Computed values

## LiLuW2O8 [P2/c, No. 13]
r²SCAN results
first-neighbor distance r(W–O): 1.78 Å
first-neighbor distance r(Li–O): 2.02 Å
first-neighbor distance r(Lu–O): 2.18 Å

## ScMg2Ag [I4/mmm, No. 139]
r²SCAN results
stiffness matrix element C11: 124 GPa
stiffness matrix element C12: 15.8 GPa
stiffness matrix element C13: 46.7 GPa
stiffness matrix element C33: 71.0 GPa
stiffness matrix element C44: 42.1 GPa
stiffness matrix element C66: 14.6 GPa

## Rh2AuSn [Fm-3m, No. 225]
r²SCAN results
intensity reflection coefficient at 450 nm: 46 %
intensity reflection coefficient at 550 nm: 51 %
intensity reflection coefficient at 633 nm: 58 %
intensity reflection coefficient at 650 nm: 59 %

## CaBiSbO6 [P-31c, No. 163]
r²SCAN results
B/G: 1.99
longitudinal wave velocity: 5.21 km/s
shear-wave speed c_s: 2.85 km/s
average sound speed v_avg: 3.18 km/s
T_D: 393 K
minimum lattice thermal conductivity: 1.0 W/(m·K)

## Sc5GeO5 [C2/m, No. 12]
r²SCAN results
first-neighbor distance r(Sc–O): 1.94 Å
first-neighbor distance r(Sc–Ge): 2.39 Å

## Ba4BiInO8 [Cmmm, No. 65]
r²SCAN results
absolute value of the nuclear quadrupole coupling constant of indium: 253 MHz
highest zero-field quadrupole resonance frequency of the In nuclei: 42.1 MHz

## FeAu2ScO6 [C2/c, No. 15]
r2SCAN+U results
conduction-band effective mass: 1.00 m0

## YRhGe3 [Pmn2_1, No. 31]
r²SCAN results
Drude plasma frequency: 2.25 eV
root-mean-square Fermi velocity: 3.78 ×10⁵ m/s
bulk resistivity × electron mean free path: 41.2 ×10⁻¹⁶ Ω m²
minimum plasma frequency: 1.72 eV
maximum plasma frequency: 2.98 eV
resistivity × MFP along the best axis: 25.4 ×10⁻¹⁶ Ω m²

## Ba2In2Se5 [Pbca, No. 61]
r2SCAN+rVV10 results
electron density-of-states effective mass: 0.28 m0
electron effective density of states (Nc) at 300 K: 3.8e+18 cm⁻³
spacing of the two lowest CBs: 0.32 eV
m_h*: 0.99 m0
density of states effective mass of holes: 1.2 m0
valence band effective density of states N_v at 300 K: 3.2e+19 cm⁻³

## C19H30I2N5Rh [P1]
r2SCAN+rVV10 shifted to the HSE06 gap results
direct absorption edge (α = 1 μm⁻¹): 4.39 eV
calculated absorption onset relative to the band gap: 0.01 eV
direct absorption edge (α = 10 μm⁻¹): 4.87 eV
absorption coefficient at 589 nm from direct transitions: 0.00 per μm
limiting efficiency of a 0.5-micrometre-thick solar cell based on the direct absorption spectrum: 0.0 %

## Ba6Pd2HBr3 [C2/m]
r2SCAN+rVV10 results
formation energy from the elements: -1.21 eV atom⁻¹

## CrVO3 [P-1, No. 2]
r2SCAN+U results
first-neighbor distance r(V–O): 1.96 Å
first-neighbor distance r(Cr–O): 1.97 Å